Relaxed structures from a DFT study of Ni at the Σ3 (111)[1-10] symmetric tilt grain boundary (coherent twin) in fcc Cu

They can include metastable forms and reference structures, such as a clean host or a free molecule. Learned potentials proposed many of the starting structures, and made any amorphous part.

A bicrystal and its third vector (Cu143Ni), relaxed in r2SCAN:
144
Lattice="7.5851 -4.3793 0.0001 7.5851 4.3793 0 0.0002 -0.0001 24.7516" pbc="T T T"
Cu 5.044 -2.182 0
Cu 7.572 -2.183 0.001
Cu 10.1 -2.182 0
Cu 1.251 0.007 0
Cu 3.78 0.008 0
Cu 6.308 0.007 0
Cu 8.836 0.008 0
Cu 11.365 0.008 0
Cu 13.893 0.007 0
Cu 5.044 2.197 0.001
Cu 7.572 2.198 0
Cu 10.1 2.198 0.001
Cu 6.308 -2.912 2.067
Cu 8.836 -2.912 2.068
Cu 2.515 -0.722 2.067
Cu 5.044 -0.722 2.067
Cu 7.572 -0.722 2.067
Cu 10.1 -0.722 2.067
Cu 12.628 -0.722 2.067
Cu 3.779 1.467 2.067
Cu 6.308 1.467 2.067
Cu 8.836 1.468 2.067
Cu 11.365 1.468 2.067
Cu 7.571 3.657 2.068
Cu 7.571 -3.642 4.129
Cu 3.779 -1.451 4.129
Cu 6.308 -1.452 4.128
Cu 8.836 -1.452 4.129
Cu 11.364 -1.452 4.129
Cu 2.515 0.738 4.129
Cu 5.043 0.738 4.129
Cu 7.571 0.738 4.128
Cu 10.1 0.739 4.128
Cu 12.628 0.738 4.129
Cu 6.306 2.927 4.128
Cu 8.835 2.928 4.129
Cu 5.043 -2.181 6.189
Cu 7.573 -2.182 6.192
Cu 10.099 -2.181 6.192
Cu 1.25 0.009 6.192
Cu 3.778 0.009 6.192
Cu 6.307 0.008 6.189
Cu 8.835 0.009 6.189
Cu 11.363 0.009 6.189
Cu 13.891 0.008 6.189
Cu 5.04 2.197 6.192
Cu 7.57 2.198 6.189
Cu 10.099 2.201 6.192
Cu 10.098 -0.719 8.25
Cu 6.308 -2.912 8.251
Cu 8.84 -2.914 8.259
Cu 2.513 -0.714 8.258
Cu 5.043 -0.722 8.25
Cu 7.572 -0.722 8.251
Cu 12.624 -0.722 8.251
Cu 3.771 1.465 8.259
Cu 6.304 1.467 8.251
Cu 8.834 1.471 8.25
Cu 11.363 1.471 8.251
Cu 7.568 3.658 8.25
Cu 7.582 -3.64 10.309
Cu 6.305 -1.45 10.309
Cu 8.84 -1.461 10.309
Cu 11.356 -1.461 10.309
Cu 3.771 -1.44 10.309
Ni 2.513 0.739 10.306
Cu 5.029 0.74 10.309
Cu 7.57 0.739 10.309
Cu 10.098 0.739 10.309
Cu 12.626 0.739 10.309
Cu 6.306 2.929 10.309
Cu 8.84 2.94 10.309
Cu 5.039 -2.179 12.373
Cu 7.567 -2.179 12.374
Cu 10.098 -2.188 12.364
Cu 1.255 0.014 12.364
Cu 3.77 0.014 12.364
Cu 6.303 0.011 12.373
Cu 8.833 0.007 12.373
Cu 11.362 0.007 12.373
Cu 13.892 0.011 12.373
Cu 5.043 2.201 12.374
Cu 7.572 2.2 12.373
Cu 10.098 2.197 12.374
Cu 7.571 -3.641 14.438
Cu 6.306 -1.451 14.438
Cu 8.836 -1.45 14.438
Cu 11.361 -1.45 14.438
Cu 3.778 -1.449 14.438
Cu 2.513 0.739 14.435
Cu 5.04 0.738 14.438
Cu 7.57 0.739 14.438
Cu 10.098 0.74 14.438
Cu 12.626 0.739 14.438
Cu 6.305 2.929 14.438
Cu 8.833 2.931 14.438
Cu 6.306 -2.91 16.499
Cu 8.835 -2.911 16.499
Cu 2.514 -0.72 16.499
Cu 5.042 -0.721 16.5
Cu 7.57 -0.721 16.499
Cu 10.099 -0.72 16.5
Cu 12.627 -0.721 16.499
Cu 3.777 1.468 16.499
Cu 6.306 1.469 16.499
Cu 8.835 1.468 16.499
Cu 11.363 1.468 16.499
Cu 7.57 3.658 16.5
Cu 5.042 -2.182 18.562
Cu 7.571 -2.181 18.561
Cu 10.099 -2.181 18.562
Cu 1.25 0.008 18.562
Cu 3.778 0.008 18.562
Cu 6.307 0.009 18.562
Cu 8.835 0.008 18.562
Cu 11.364 0.008 18.562
Cu 13.892 0.009 18.562
Cu 5.042 2.198 18.561
Cu 7.571 2.198 18.562
Cu 10.099 2.198 18.561
Cu 7.572 -3.641 20.624
Cu 3.779 -1.452 20.624
Cu 6.307 -1.452 20.623
Cu 8.836 -1.452 20.624
Cu 11.364 -1.452 20.624
Cu 2.515 0.738 20.623
Cu 5.043 0.738 20.624
Cu 7.572 0.738 20.624
Cu 10.1 0.738 20.623
Cu 12.628 0.738 20.624
Cu 6.307 2.927 20.623
Cu 8.836 2.927 20.624
Cu 6.308 -2.912 22.685
Cu 8.837 -2.912 22.685
Cu 2.515 -0.722 22.685
Cu 5.044 -0.723 22.685
Cu 7.572 -0.723 22.685
Cu 10.101 -0.722 22.685
Cu 12.629 -0.723 22.685
Cu 3.779 1.467 22.685
Cu 6.308 1.467 22.685
Cu 8.837 1.467 22.685
Cu 11.364 1.467 22.685
Cu 7.572 3.657 22.685

A bicrystal and its third vector (Cu71Ni), relaxed in r2SCAN:
72
Lattice="5.0567 4.3793 0.0008 -2.5284 4.3793 0.0001 0.0024 0.002 24.743" pbc="T T T"
Cu -0.006 2.195 0.003
Cu 2.522 2.195 0.003
Cu -1.27 4.385 0.002
Cu 1.258 4.384 0.003
Cu 3.786 4.385 0.003
Cu 2.522 6.575 0.002
Cu 1.256 1.464 2.07
Cu -0.007 3.655 2.069
Cu 2.521 3.655 2.07
Cu 1.257 5.844 2.069
Cu 3.785 5.845 2.07
Cu 2.521 8.034 2.07
Cu -0.004 0.734 4.13
Cu -1.267 2.924 4.131
Cu 1.261 2.923 4.13
Cu -0.004 5.113 4.131
Cu 2.525 5.114 4.13
Cu 1.26 7.302 4.131
Cu 0.001 2.195 6.197
Cu 2.528 2.193 6.193
Cu -1.265 4.384 6.194
Cu 1.263 4.382 6.192
Cu 3.792 4.383 6.192
Cu 2.527 6.571 6.194
Cu 2.53 3.654 8.25
Cu 1.27 1.461 8.262
Cu 0.002 3.659 8.262
Cu 1.259 5.839 8.259
Cu 3.794 5.843 8.254
Cu 2.528 8.031 8.251
Cu 0.009 0.733 10.307
Cu -1.257 2.934 10.308
Cu 1.264 2.924 10.307
Ni 0.002 5.115 10.304
Cu 2.522 5.114 10.307
Cu 1.259 7.293 10.306
Cu -0.002 2.194 12.37
Cu 2.526 2.188 12.358
Cu -1.258 4.388 12.36
Cu 1.257 4.387 12.357
Cu 3.791 4.383 12.367
Cu 2.53 6.575 12.369
Cu 0.004 0.733 14.431
Cu -1.262 2.923 14.432
Cu 1.27 2.925 14.431
Cu 0.003 5.112 14.429
Cu 2.531 5.111 14.431
Cu 1.266 7.303 14.431
Cu 1.266 1.464 16.492
Cu 0.001 3.654 16.492
Cu 2.53 3.654 16.495
Cu 1.265 5.844 16.49
Cu 3.794 5.843 16.494
Cu 2.529 8.034 16.493
Cu 0 2.196 18.554
Cu 2.529 2.195 18.555
Cu -1.265 4.385 18.555
Cu 1.264 4.386 18.554
Cu 3.792 4.385 18.557
Cu 2.528 6.575 18.555
Cu -0.002 0.737 20.617
Cu -1.266 2.927 20.617
Cu 1.263 2.927 20.616
Cu -0.002 5.116 20.617
Cu 2.526 5.116 20.617
Cu 1.262 7.306 20.618
Cu 1.26 1.469 22.679
Cu -0.004 3.657 22.678
Cu 2.525 3.658 22.679
Cu 1.26 5.847 22.679
Cu 3.789 5.847 22.679
Cu 2.524 8.037 22.679

A bicrystal and its third vector (Cu35Ni), relaxed in r2SCAN:
36
Lattice="3.7926 2.1896 0 -3.7926 2.1896 -0.0001 0.0003 -0.0003 24.7333" pbc="T T T"
Cu -2.536 2.196 0.004
Cu -0.008 2.196 0.004
Cu 2.52 2.196 0.004
Cu -1.272 1.467 2.072
Cu 1.256 1.467 2.072
Cu -0.008 3.656 2.072
Cu -0.009 0.737 4.134
Cu -1.273 2.927 4.133
Cu 1.255 2.927 4.134
Cu -2.539 2.196 6.196
Cu -0.008 2.196 6.196
Cu 2.519 2.198 6.196
Cu -1.274 1.473 8.259
Cu 1.259 1.464 8.259
Cu -0.015 3.654 8.259
Cu -0.011 0.738 10.303
Ni -1.276 2.927 10.299
Cu 1.253 2.927 10.303
Cu -2.532 2.201 12.35
Cu -0.017 2.201 12.35
Cu 2.518 2.189 12.35
Cu -0.009 0.737 14.42
Cu -1.273 2.926 14.416
Cu 1.255 2.926 14.42
Cu -1.273 1.468 16.48
Cu 1.257 1.465 16.48
Cu -0.01 3.655 16.48
Cu -2.537 2.195 18.544
Cu -0.007 2.195 18.544
Cu 2.52 2.197 18.544
Cu -0.007 0.736 20.609
Cu -1.272 2.926 20.604
Cu 1.257 2.926 20.609
Cu -1.272 1.467 22.67
Cu 1.258 1.466 22.67
Cu -0.008 3.655 22.67
